Calculated properties

[r2SCAN meta-GGA] CrAu6Zn in P4/mmm: magnitude of the Zn quadrupole coupling constant = 0.694 MHz, position of the highest-frequency peak in the zinc NQR spectrum = 0.208 MHz
[r2SCAN meta-GGA] La5PdGe2 in Pbam: magnitude of the Ge quadrupole coupling constant = 16.1 MHz, position of the highest-frequency peak in the germanium NQR spectrum = 2.46 MHz